DFT results

low-cristobalite SiO2(101) (single-silanol coverage: 4.9 nm⁻²), band of the Si-O stretch of OH bonded to Hf and Si (one mode per cell) at the reacting site after the step O-HfCl3* + MeNH2 → O-HfCl2(NHMe)* + HCl (earlier: HfCl4 binds at O-H and loses Cl as HCl), in-plane cell area of 1.6 nm²
functional: r²SCAN+rVV10
remark: not checked against measurements; the product may have lower forms
out-of-plane IR intensity per cell: 49 km/mol